{"compound": "4H-SiC", "system": "complex of substitutional Be on the Si site and substitutional F on the C site, 4H polytype, charge -1, on the C site with 4 Si at 1.89 Å and the Si site with 4 C at 1.89 to 1.90 Å, atom: Be with 3 C at 1.81 to 1.86 Å and 1 F at 1.93 Å, part of the defect", "method": "PBEsol ΔSCF on r2SCAN geometries", "remark": "such values missed their lab check, which had only other elements", "core-level Be 1s binding-energy shift (relative to Be on Si's site at charge -2) [eV]": 1.27}
{"compound": "Ge:Mg (Fd-3m, [Mg] = 6.8×10²⁰ cm⁻³, 1.56% of Ge sites)", "system": "periodic neutral impurities, r2SCAN lattice of the undoped host, spin-orbit coupling neglected, conduction band minimum taken at the L point", "method": "LAK on r2SCAN geometries", "remark": "not checked against measurements", "Fermi level below the valence band edge (undoped host with as many holes in jellium) [eV]": 0.483}
{"compound": "Si/Ti-terminated TiSi(210) with one outermost Si atom replaced by Hf", "system": "axes labelled so that b < c < a", "method": "r2SCAN+rVV10 on rescaled rev-vdW-DF2 geometries", "remark": "the same calculation in rev-vdW-DF2 missed its lab check on pure metals", "substitution energy (Hf taken from solid Hf, Si returned to solid Si) [eV]": 2.97, "segregation energy (from the like site 5.0 Å deep, negative if this site is favored) [eV]": -0.73}
{"compound": "bare rutile SnO2(110)", "system": "ordered monolayer of the phosphonic acid C6H6F9O3P (R-PO(OH)2 → RPO3H* + H*, R = 1H,1H,2H,2H-perfluorohexyl, H* on a surface anion), 3.11 molecules per nm², 2 per cell", "method": "rev-vdW-DF2", "remark": "sensitive to the slab's thickness; a proton has passed between the heads, so the equation gives their average form", "number of gauche bonds in the tails [per cell]": 0, "mean number of bonds to the surface [per molecule]": 1.5, "mean bond length from the molecule's O to the surface's Sn [Å]": 2.10}
{"compound": "shorted capacitor of polar (Pca21) Hf0.5Zr0.5O2 (001) on Ti-ended TiN(111) and under Ir(111)", "system": "8 cation planes thick, ordered alloy, rock-salt TiN and fcc Ir strained to fit the film, abrupt single-domain model, polarization counted from cubic fluorite, at the bottom electrode", "method": "TASK on r2SCAN+rVV10 geometries", "remark": "the same calculation in r2SCAN+rVV10 missed its lab check; the top electrode is strained by up to 6.9%; includes any change in the interface's bonding", "change in the electron barrier on polarization switching (pointing away from the electrode minus toward it) [eV]": 0.80}
{"compound": "reaction (CH3)2NNH2* → N(CH3)2* + NH2* on Ir(111) precovered with 1.9 hfac per nm²", "system": "1.61 nm² cell, hfac: hexafluoroacetylacetonate", "method": "harmonic transition-state theory on rev-vdW-DF2", "remark": "this method missed its lab check on clean surfaces' barriers; may be too fast, as any rise to the separated fragments isn't counted", "log10 of the forward rate constant in s⁻¹ (200 °C)": 11.0, "log10 of the forward rate constant in s⁻¹ (300 °C)": 11.5, "log10 of the forward rate constant in s⁻¹ (400 °C)": 11.8}
{"compound": "[Pd(C2H3O2)(H2O)3]⁺(aq) + C2H3O2⁻(aq) ⇌ [Pd(C2H3O2)2(H2O)2](aq) + H2O", "system": "ligand, in any protonation state: acetate", "method": "ωB97M-V/C-PCM//B3LYP-D4 with no outer waters", "remark": "the same calculation in ωB97M-V/SMD missed its lab check", "log10 of the binding constant at 25 °C": 16.3}
{"compound": "amorphous In-Zn oxide (In:Zn = 1:2)", "system": "O atom (bonded to 2 In and 2 Zn; to 2 In and 1 Zn without the defect; 3.03 Å from the defect) at an O vacancy (charge +2; the missing O was bonded to 2 In and 2 Zn; nearest metals Zn at 1.9 Å, In at 1.9 Å, Zn at 2.0 Å, In at 2.5 Å and Zn at 3.0 Å)", "method": "DFT-r2SCAN", "remark": "such values missed their lab check; a learned potential made the glass", "quadrupole coupling C_Q of ¹⁷O [MHz]": -3.03, "field-gradient asymmetry η": 0.69}
{"compound": "bare NiSi(010), in the setting Pnma, whose b is the shortest axis", "system": "recoil ejection of Si from the surface, kick 25° from the outward normal at a random open azimuth to the Si atom, which has 4 Si-Ni and 1 Si-Si bonds to the surface and lies 0.01 Å below the highest atom, 1.13 nm² cell at 0 K", "method": "r2SCAN molecular dynamics", "remark": "not checked against measurements; a weaker kick sends it skimming sideways, and might free it in the end; from the kinematics of one elastic head-on hit from behind, so not a sputtering threshold", "minimum He ion energy to give the threshold recoil [eV]": 19.9, "minimum Ne ion energy to give the threshold recoil [eV]": 8.93, "minimum Ar ion energy to give the threshold recoil [eV]": 8.96, "minimum Kr ion energy to give the threshold recoil [eV]": 11.6, "minimum Xe ion energy to give the threshold recoil [eV]": 15.0, "minimum electron energy to give the threshold recoil [keV]": 101}
{"compound": "β-Si3N4", "system": "substitutional Ir on the Si site, charge 0, spin 1/2, about Cs symmetry, nucleus: Si with 4 N at 1.71 to 1.76 Å, 2.97 Å from the atom with the most spin, mean of 2 alike", "method": "DFT-HSE06", "remark": "the isotropic part lacks core polarization", "isotropic ²⁹Si hyperfine coupling a [MHz]": -14.6, "axial ²⁹Si hyperfine coupling b (A∥ = a + 2b) [MHz]": -1.14}
{"compound": "hexagonal La2O3", "system": "complex of substitutional Y on the La site and substitutional Y on the La site, charge -1, spin 1/2, about C1 symmetry, nucleus: La with 7 O at 2.36 to 2.89 Å, 3.73 Å from the atom with the most spin", "method": "r2SCAN on HSE06 geometries", "remark": "the defect's images may have set the spin's place", "net spin on the atom (in its Voronoi cell) [electrons]": 0.064}
{"compound": "gas-phase oxygen atom transfer reaction MoBr4 + N2O → MoOBr4 + N2", "method": "ωB97X-D3(BJ)", "reaction entropy at 298 K and 1 bar [J/(mol K)]": -10.7, "zero-point contribution to the reaction enthalpy [kJ/mol]": -5.8}
{"compound": "hydroxylated anatase TiO2(001), with 4.7 terminal OH per nm²", "system": "Cl atom (in Cl3Si; bonded to Si; one of 3 alike) of the adsorbed product of the step O-H* + SiCl4 → O-SiCl3* + HCl, coverage 0.78 per nm²", "method": "r2SCAN on r2SCAN+rVV10 geometries", "remark": "the real surface's full reconstruction is left out; the product may have lower forms", "Bader charge of Cl (ground state) [e]": -0.73, "Bader charge of Cl (with the core hole, counting its charge) [e]": 0.05, "adsorbate's gain of Bader electrons with the core hole (which overstates the charge transfer)": 0.10, "range of the initial-state Cl 2p3/2 shifts over the like atoms (highest less lowest) [eV]": 0.23}
{"compound": "(001)-oriented polar orthorhombic HfO2 (space group Pca2_1) between short-circuited (110)-oriented molybdenum electrodes", "system": "8 cation planes thick, bcc Mo strained to fit the film, abrupt single-domain model, polarization counted from cubic fluorite, with 1/2 O removed for each outermost cation at its top interface", "method": "RPBE on r2SCAN+rVV10 geometries", "remark": "not checked against measurements; such voltages were far off in lab checks, mostly with the wrong sign", "built-in voltage (top electron barrier minus bottom, at zero displacement field) [V]": -0.73}
{"compound": "SiH2Cl2 on GaN(10-10) (F on every top Ga, H on every top N, one each)", "system": "coverage 1.01 × 10¹⁴ cm⁻², molecular state", "method": "r2SCAN+rVV10", "remark": "at best metastable, as a reacted form is lower in r2SCAN+rVV10", "deformation energy of the surface [eV]": 0.01, "deformation energy of the adsorbate [eV]": 0.01, "interaction energy of the deformed adsorbate and surface [eV]": -0.56, "nonlocal dispersion term of the adsorption energy [eV]": -0.29, "zero-point energy change on adsorption [eV]": 0.02, "highest harmonic wavenumber of the adsorbate [cm-1]": 2310}
{"compound": "rutile GeO2", "space_group": "P4_2/mnm, tetragonal", "system": "substitutional Mo on the Ge site, overall spin moment 2 μB when the defect charge is 0, 3 μB when it is -1", "method": "DFT-HSE06", "remark": "such values missed their lab check", "emission width at 0 K (hole capture at charge -1) [eV]": 0.63}
{"compound": "β-Ga2O3", "system": "complex of substitutional Ca on the Ga site and an O vacancy, 0 charge state, total spin 1/2, 3-coordinate O site (average O–Ga distance 1.91 Å) and 6-coordinate Ga site (average Ga–O distance 2.00 Å), approximate point group C1", "method": "PBEsol on HSE06 geometries", "remark": "this charge is never the stable one", "net spin on all the Ca atoms [electrons]": 0.08, "net spin on all the Ga atoms [electrons]": 0.54, "net spin on all the O atoms [electrons]": 0.38}
{"compound": "N_O near the Al2O3/GaN(0001) interface", "system": "Ga-face (0001) GaN/amorphous Al2O3 interface 1, 0.8 Å on the a-Al2O3 side, bonded to 2 Al + 1 Ga", "method": "TASK", "remark": "one site in one model; the same calculation in HSE06 missed its lab check", "effective correlation energy U (charge 0) [eV]": 0.45}
{"compound": "amorphous In-Ga-Zn oxide (In:Ga:Zn = 2:3:1)", "system": "In atom (bonded to 5 O; to 6 O without the defect; 3.97 Å from the defect) at an O vacancy holding two H (charge 0; as two H on metals; the missing O was bonded to 1 In, 2 Ga and 1 Zn; nearest metals Ga at 2.0 Å, Ga at 2.2 Å, In at 2.3 Å, Zn at 2.8 Å and Ga at 3.4 Å)", "method": "DFT-r2SCAN", "remark": "such values missed their lab check, which had only other elements; a learned potential made the glass; the sign means little, as η is near 1", "quadrupole coupling C_Q of ¹¹⁵In [MHz]": 295, "field-gradient asymmetry η": 0.92}
{"compound": "titanium-doped tetragonal-phase Hf0.5Zr0.5O2 (P42/nmc), doping level 12.5% of cation sites", "system": "film constrained in plane to the (001) net of the polar phase, biaxially strained by -2%, own lowest-energy orientation, alloy modeled by one Hf14Zr14Ti4O64 SQS", "method": "r2SCAN+rVV10", "remark": "not checked against measurements; the tetragonal cell is distorted, and is tetragonal only on average", "shortest edge of the pseudocubic cell [Å]": 4.896, "middle edge of the pseudocubic cell [Å]": 5.131, "longest edge of the pseudocubic cell [Å]": 5.275}
{"compound": "Si", "system": "complex of substitutional Au and a Li interstitial, charge +1, spin 3/2, about C3v symmetry, nucleus: Si with 4 Si at 2.36 Å, 5.96 Å from the atom with the most spin, mean of 6 alike", "method": "r2SCAN on HSE06 geometries", "remark": "the ground state is unsure", "net spin on the atom (in its Voronoi cell) [electrons]": 0.034}
{"compound": "reaction Si3H8* → SiH3SiHSiH3* + H* on Si-terminated IrSi(011) (axes b < a < c) precovered with 4.4 PF3 per nm²", "system": "supercell area of 1.57 nm²", "method": "optB88-vdW//rev-vdW-DF2", "remark": "the same calculation in rev-vdW-DF2 missed its lab check on clean surfaces' barriers; it binds differently on the clean surface; the clean surface's value is doubtful", "energy of the transition state less that on the clean surface, both relative to the gas [eV]": 1.38}
{"compound": "gaseous HfCl3(OSiH3)", "system": "name: trichloro(siloxo)hafnium", "method": "r2SCAN-D4//ωB97X-D3(BJ)", "remark": "not checked against measurements; this method's vertical and adiabatic electronic energies are in an impossible order, so at least one is poor", "vertical ionization energy [eV]": 10.60, "adiabatic ionization energy [eV]": 10.60}
{"compound": "N-modified Mo(100) (15.2 N nm⁻² added to the bare surface)", "system": "recoil ejection of N from the surface, outermost surface N, 3-fold coordinated to Mo, one run after a 8.299 eV kick straight out along the normal, lateral cell area 0.79 nm², 0 K", "method": "r2SCAN molecular dynamics", "greatest force pulling the N back [eV/Å]": 6.38, "rise of the N at the greatest force [Å]": 0.89, "angle of its flight from the normal (as the N comes clear) [degrees]": 24, "kinetic energy of its lateral motion (as the N comes clear) [eV]": 0.07, "kinetic energy of the slab (as the N comes clear) [eV]": 0.21, "largest displacement in the slab (as the N comes clear) [Å]": 0.16}